## O interstitial in an O-enriched TaN(001)/a-HfO2/TaN(001) stack (+4.8 O/nm²), 2.2 Å from the electrode's outer plane at interface 1, 8.0×10¹³ per cm²
HSE06 results
remark: one site in one model; only its sign was checked against measurements
change in the barrier to electrons at the gate electrode (positive when the effective work function goes up): 0.13 eV

## C on O's site in a stack of monoclinic HfO2(010) between Pt(111) electrodes, 1.3 Å from the electrode's outer plane at interface 1, at a site bonded to 2 Hf + 1 Pt, 9.4×10¹³ per cm²
HSE06 results
remark: one site in one model; the defect moves or rebonds away from this site; run without spin; only its sign was checked against measurements
change in the barrier to electrons at the gate electrode (positive when the effective work function goes up): -0.19 eV

## C_i in the Mo(110)/a-SiO2/Mo(110) stack with 1.8 excess O per nm², in the electrode's outer plane at interface 1, 8.9×10¹³ per cm²
LAK results
remark: one site in one model; includes a wider rearrangement of the stack; only its sign was checked against measurements
change in the barrier to electrons at the gate electrode (positive when the effective work function goes up): -0.10 eV

## interstitial F in a heterostructure of amorphous HfO2 between TiN(001) electrodes carrying 5.2 extra O per square nanometre, 2.5 Å from the electrode's outer plane at interface 1, 8.6×10¹³ per cm²
LAK results
remark: one site in one model; includes a wider rearrangement of the stack; only its sign was checked against measurements
change in the barrier to electrons at the gate electrode (positive when the effective work function goes up): 0.03 eV

## oxygen vacancy in Ru(0001)/a-Al2O3/Ru(0001) stack, 3.5 Å from the electrode's outer plane at interface 1, in the amorphous Al2O3, at a site bonded to 3 Al, 10.5×10¹³ per cm²
LAK results
remark: one site in one model; includes a wider rearrangement of the stack; only its sign was checked against measurements
change in the barrier to electrons at the gate electrode (positive when the effective work function goes up): -0.21 eV

## H interstitial in an W(110)-electroded amorphous Al2O3 stack, 1.1 Å from the electrode's outer plane at interface 1, 8.8×10¹³ per cm²
LAK results
remark: one site in one model; another form of the defect shifts it differently; only its sign was checked against measurements
change in the barrier to electrons at the gate electrode (positive when the effective work function goes up): -0.17 eV

## an O vacancy in a stack of amorphous Al2O3 between TaN(001) electrodes, 1.9 Å from the electrode's outer plane at interface 1, at a site bonded to 2 Al + 1 Ta, 8.0×10¹³ per cm²
HSE06 results
remark: one site in one model; includes a wider rearrangement of the stack; another form of the defect shifts it differently; only its sign was checked against measurements
change in the barrier to electrons at the gate electrode (positive when the effective work function goes up): 0.36 eV

## Si_Al point defect in a-Al2O3 sandwiched by Mo(110) contacts, 3.1 Å from the electrode's outer plane at interface 1, in the amorphous Al2O3, at a site bonded to 4 O, 8.9×10¹³ per cm²
GGA-PBEsol results
remark: one site in one model; only its sign was checked against measurements
change in the barrier to electrons at the gate electrode (positive when the effective work function goes up): -0.29 eV

## F on O's site in a stack of orthorhombic Hf0.5Zr0.5O2 between W(001) electrodes with 6.0 more O per nm², 2.4 Å from the electrode's outer plane at interface 1, at a site bonded to 1 W + 2 Zr, 7.5×10¹³ per cm²
LAK results
remark: one site in one model; only its sign was checked against measurements
change in the barrier to electrons at the gate electrode (positive when the effective work function goes up): -0.08 eV

## C on O's site in a stack of amorphous Al2O3 between TiN(001) electrodes with 5.2 more O per nm², 2.0 Å from the electrode's outer plane at interface 1, at a site bonded to 2 Al + 1 Ti, 8.6×10¹³ per cm²
GGA-PBEsol results
remark: one site in one model; another form of the defect shifts it differently; only its sign was checked against measurements
change in the barrier to electrons at the gate electrode (positive when the effective work function goes up): 0.04 eV

## H_i in the Ru(0001)/a-SiO2/Ru(0001) stack with 1.1 excess O per nm², 1.1 Å from the electrode's outer plane at interface 1, 10.5×10¹³ per cm²
GGA-PBEsol results
remark: one site in one model; only its sign was checked against measurements
change in the barrier to electrons at the gate electrode (positive when the effective work function goes up): 0.01 eV

## V_O in an amorphous-ZrO2 stack between TiN(001) electrodes, 2.0 Å from the electrode's outer plane at interface 1, at a site bonded to 1 Ti + 3 Zr, 8.6×10¹³ per cm²
LAK results
remark: one site in one model; the oxide holds a little charge at the Fermi level; only its sign was checked against measurements
change in the barrier to electrons at the gate electrode (positive when the effective work function goes up): -0.07 eV